Computed values

## GdAl [Pbcm], 155Gd Mössbauer spectrum
r²SCAN results
mean isomer shift against a source in SmPd3: 0.30 mm/s

## Zn3Ni2Gd4 [P2/m, no. 10], 155Gd Mössbauer parameters
r²SCAN results
mean isomer shift against a source in SmPd3: 0.18 mm/s

## Cu4Gd4Rb2S9 [C2/m, no. 12], 155Gd Mössbauer parameters
r²SCAN results
mean isomer shift against a source in SmPd3: 0.54 mm/s

## Gd2Cs2Se3S [P3m1, no. 156], 155Gd Mössbauer parameters
r2SCAN+rVV10 results
mean isomer shift against a source in SmPd3: 0.52 mm/s

## Gd6Al2SiS14 [P3], 155Gd Mössbauer spectrum
r²SCAN results
mean isomer shift against a source in SmPd3: 0.59 mm/s

## Gd4FeO4Se4 [C2/m], 155Gd Mössbauer spectrum
r²SCAN results
mean isomer shift against a source in SmPd3: 0.53 mm/s